Simulation summary

r²SCAN gives the (110) surface plane of hafnon (hafnium(IV) silicate) (terminated by 2 O over HfSi, from the bulk band edges) an electron affinity (EA) of 2.60 eV.
r2SCAN+rVV10 gives the (0001) surface of Sb2Se2S (R-3m) (ending in Se over Sb, from the bulk band edges) an electron affinity (EA) of 4.96 eV.